First-principles data

At the PBE0-D3(BJ)//ωB97X-D3(BJ) level, the gas-phase dissociative ionization e⁻ + YCp2Br → YCp2 + Br⁺ + 2 e⁻ (remark: not checked against measurements) shows a thermodynamic threshold energy at 0 K of 16.62 eV.
At the r²SCAN-D4//ωB97X-D3(BJ) level, the gas-phase electron-impact dissociative ionization e + V(NCO)4 → V(NCO)3⁺ + NCO + 2e (remark: not checked against measurements) shows a thermodynamic threshold energy at 0 K of 11.72 eV.
At the CCSD(T)//ωB97X-D3(BJ) level, the electron-induced ion-pair dissociation of gaseous FeF2(CO)2 into CO⁺ and FeF2(CO)⁻ (remark: not checked against measurements) shows a thermodynamic threshold energy at 0 K of 12.86 eV.
According to CCSD(T)//ωB97X-D3(BJ), the gas-phase ion-pair formation e⁻ + Zr(NH2)(NMe2) → Zr(NH2)⁻ + NMe2⁺ (rearranged) + e⁻ (remark: not checked against measurements; a ground state's spin is unsure) has a thermodynamic threshold energy at 0 K of 9.08 eV.